Computed values

BaLu2Ag3 (space group P4/mmm) was studied in PBEsol (remark: without LO-TO splitting), where its top zone-centre optical mode equals 115 1/cm.

In3Ga2Al2Sb7 (space group R3m) was studied in PBEsol (remark: without LO-TO splitting), where its top zone-centre optical mode equals 314 1/cm.

Within r²SCAN+D3(BJ), LuFClI (space group R3m) (remark: without LO-TO splitting) is found to have a top zone-centre optical mode of 350 1/cm.

Fr2CdH4 (space group I4/mmm) (+5.4% shear strain between [001] and [110]) was studied in PET-MAD-S 1.6+D3(BJ) (machine-learned potential) (remark: doubtful: it relaxed to a cell whose proportions differ from the given one's by over 8%; without LO-TO splitting), where its top zone-centre optical mode equals 1159 1/cm.

Within PBEsol, Mg2Pb3 (space group R-3m) (remark: without LO-TO splitting) is found to have a top zone-centre optical mode of 201 1/cm.

Be6S5O (space group P31m) (+1.6% biaxial strain in the (0001) plane) was studied in PBEsol (remark: without LO-TO splitting), where its top zone-centre optical mode equals 663 1/cm.

FeB-type hafnium monosilicide (space group Pnma) (+1.5% biaxial strain in the (100) plane, other dimensions held) was studied in r²SCAN (remark: without LO-TO splitting), where its top zone-centre optical mode equals 384 1/cm.

Within PET-OMAD-S (machine-learned potential), VNbAs2P2 (space group Cm) (remark: without LO-TO splitting) is found to have a top zone-centre optical mode of 364 1/cm.

HgSb2Se2Cl2 (space group C2/m) (+1.6% biaxial strain in the (001) plane) was studied in r²SCAN (remark: without LO-TO splitting), where its top zone-centre optical mode equals 215 1/cm.

Within HSE06, HgZn5S3Se3 (space group P3m1) (remark: without LO-TO splitting) is found to have a top zone-centre optical mode of 330 1/cm.

Pt3Au2Cu (space group P-3m1) (-0.5% uniaxial strain along [1-100]) was studied in r²SCAN (remark: without LO-TO splitting), where its top zone-centre optical mode equals 240 1/cm.

Within r²SCAN, Sc3InN4 (space group Cmmm) (remark: without LO-TO splitting) is found to have a top zone-centre optical mode of 632 1/cm.

RbInSe (space group Cmcm) (+1% uniaxial strain along [010]) was studied in r²SCAN (remark: without LO-TO splitting), where its top zone-centre optical mode equals 182 1/cm.

ordered In0.2Ga0.4Al0.4As (space group I-4m2) (+1.5% uniaxial strain along [110]) was studied in HSE06 (remark: without LO-TO splitting), where its top zone-centre optical mode equals 382 1/cm.

Pd2In3 (space group P-3m1) was studied in HSE03 (remark: doubtful: the k-mesh, or the interpolation on it, may be too coarse; without LO-TO splitting), where its top zone-centre optical mode equals 184 1/cm.

ordered ZnS0.25Se0.5Te0.25 (space group Pmm2) was studied in WC (remark: without LO-TO splitting), where its top zone-centre optical mode equals 300 1/cm.